Simulation summary

formula	space group	system	functional	remark	ΔE relative to the R-3m ordered structure (29% unlike pairs) [meV/atom]
In3Sc4N7	No. 166	R-3m atomic arrangement with 14% mixed pairs	LDA	doubtful: it includes the strain energy of another functional's geometry	-9.951
Al3Sc4N7	No. 166	R-3m atomic arrangement with 43% mixed pairs	MACE-MPA-0 (machine-learned potential)	-	-15.46